## IrSiS (P2₁, No. 4)
r2SCAN results
ε_∞: 14.1
vibrational part of the static dielectric constant: 4.92
optical refractive index: 3.75
birefringence Δn: 0.074
below-bandgap Fresnel reflectance: 0.335
electronic polarisability: 9.21 Å³ per formula unit

## ScIn2AlO6 (R3)
r2SCAN results
ε_∞: 4.14
vibrational part of the static dielectric constant: 10.0
optical refractive index: 2.03
birefringence Δn: 0.065
below-bandgap Fresnel reflectance: 0.116
electronic polarisability: 13.7 Å³ per formula unit

## CsAlO₂ (cesium aluminate) (Fd-3m, No. 227)
HSE06 results
ε_∞: 3.00
optical refractive index: 1.73
birefringence Δn: 0.000
below-bandgap Fresnel reflectance: 0.072
electronic polarisability: 6.41 Å³ per formula unit

## AgGeSbO₅ (C2/c, No. 15)
r2SCAN results
ε_∞: 3.96
vibrational part of the static dielectric constant: 6.33
optical refractive index: 1.99
birefringence Δn: 0.059
below-bandgap Fresnel reflectance: 0.109
electronic polarisability: 12.1 Å³ per formula unit

## SbO(AsO4) (C2/c)
r2SCAN results
ε_∞: 3.34
vibrational part of the static dielectric constant: 4.63
optical refractive index: 1.83
birefringence Δn: 0.098
below-bandgap Fresnel reflectance: 0.086
electronic polarisability: 9.83 Å³ per formula unit

## AgMgGaF₆ (P-31c, No. 163)
r2SCAN results
ε_∞: 2.20
vibrational part of the static dielectric constant: 3.37
optical refractive index: 1.48
birefringence Δn: 0.008
below-bandgap Fresnel reflectance: 0.038
electronic polarisability: 8.21 Å³ per formula unit

## BaBiO₂(NO₃) (Cm, No. 8)
HSE06 results
ε_∞: 3.24
optical refractive index: 1.80
birefringence Δn: 0.103
below-bandgap Fresnel reflectance: 0.082
electronic polarisability: 13.6 Å³ per formula unit

## SrLaVO4 (I4mm)
HSE06 results
ε_∞: 4.46
optical refractive index: 2.11
birefringence Δn: 0.025
below-bandgap Fresnel reflectance: 0.128
electronic polarisability: 12.1 Å³ per formula unit

## ScVO₄ (scandium vanadate) (P2/c, No. 13)
HSE06 results
ε_∞: 5.42
optical refractive index: 2.33
birefringence Δn: 0.175
below-bandgap Fresnel reflectance: 0.159
electronic polarisability: 8.71 Å³ per formula unit

## ScAlTe₃ (Ama2, No. 40)
r2SCAN and r2SCAN+rVV10 results
ε_∞: 7.73
vibrational part of the static dielectric constant: 4.16
optical refractive index: 2.78
birefringence Δn: 0.583
below-bandgap Fresnel reflectance: 0.222
electronic polarisability: 27.6 Å³ per formula unit

## AgHg₂AlS₄ (I-42m, No. 121)
HSE06 results
ε_∞: 6.22
optical refractive index: 2.49
birefringence Δn: 0.040
below-bandgap Fresnel reflectance: 0.183
electronic polarisability: 28.5 Å³ per formula unit

## Mg₂CdZnS₄ (I-42m, No. 121)
r2SCAN results
ε_∞: 4.54
vibrational part of the static dielectric constant: 2.94
optical refractive index: 2.13
birefringence Δn: 0.030
below-bandgap Fresnel reflectance: 0.130
electronic polarisability: 23.2 Å³ per formula unit

## AgPd(SO₄)₂ (C2/m, No. 12)
r2SCAN and PBEsol+U results
ε_∞: 10.6
vibrational part of the static dielectric constant: 4.69
optical refractive index: 3.26
birefringence Δn: 1.918
below-bandgap Fresnel reflectance: 0.282
electronic polarisability: 28.1 Å³ per formula unit

## BaGaSbO₅ (C2/c, No. 15)
HSE06 results
ε_∞: 3.51
optical refractive index: 1.87
birefringence Δn: 0.061
below-bandgap Fresnel reflectance: 0.092
electronic polarisability: 12.4 Å³ per formula unit

## rhombohedral gadolinium chromium borate
r2SCAN+U and HSE06 results
ε_∞: 3.72
vibrational part of the static dielectric constant: 6.79
optical refractive index: 1.93
birefringence Δn: 0.089
below-bandgap Fresnel reflectance: 0.101
electronic polarisability: 22.2 Å³ per formula unit

## Cs₂PoBr₆ (Fm-3m, No. 225)
HSE06 results
ε_∞: 3.75
optical refractive index: 1.94
birefringence Δn: 0.000
below-bandgap Fresnel reflectance: 0.102
electronic polarisability: 37.5 Å³ per formula unit

## KPO₂F₂ (potassium difluorophosphate) (Pnma, No. 62)
HSE06 results
ε_∞: 1.98
optical refractive index: 1.41
birefringence Δn: 0.035
below-bandgap Fresnel reflectance: 0.029
electronic polarisability: 5.45 Å³ per formula unit

## Ba₂Ca(BO₃)₂ (C2/m, No. 12)
r2SCAN results
ε_∞: 3.22
vibrational part of the static dielectric constant: 8.56
optical refractive index: 1.79
birefringence Δn: 0.108
below-bandgap Fresnel reflectance: 0.081
electronic polarisability: 15.5 Å³ per formula unit

## Gd₂NBr₃ (P-1, No. 2)
HSE06 results
ε_∞: 4.12
optical refractive index: 2.03
birefringence Δn: 0.103
below-bandgap Fresnel reflectance: 0.116
electronic polarisability: 19.3 Å³ per formula unit

## KSbClF₃ (Pbca, No. 61)
r2SCAN results
ε_∞: 2.73
vibrational part of the static dielectric constant: 6.38
optical refractive index: 1.65
birefringence Δn: 0.098
below-bandgap Fresnel reflectance: 0.061
electronic polarisability: 10.4 Å³ per formula unit

## HgCN₂ (mercury(II) cyanamide) (P2₁/c, No. 14)
HSE06 results
ε_∞: 4.24
optical refractive index: 2.06
birefringence Δn: 0.676
below-bandgap Fresnel reflectance: 0.120
electronic polarisability: 7.44 Å³ per formula unit

## Ba₂MnS₃ (Pnma, No. 62)
r2SCAN+rVV10 and HSE06 results
ε_∞: 4.83
vibrational part of the static dielectric constant: 6.10
optical refractive index: 2.20
birefringence Δn: 0.038
below-bandgap Fresnel reflectance: 0.140
electronic polarisability: 21.6 Å³ per formula unit

## BaYCuSeS₂ (Cmcm, No. 63)
r2SCAN results
ε_∞: 6.10
vibrational part of the static dielectric constant: 8.70
optical refractive index: 2.47
birefringence Δn: 0.176
below-bandgap Fresnel reflectance: 0.180
electronic polarisability: 22.1 Å³ per formula unit

## Ge₃AsP₂ (C2/m, No. 12)
r2SCAN and r2SCAN+rVV10 results
ε_∞: 11.5
vibrational part of the static dielectric constant: 0.94
optical refractive index: 3.39
birefringence Δn: 0.243
below-bandgap Fresnel reflectance: 0.296
electronic polarisability: 24.8 Å³ per formula unit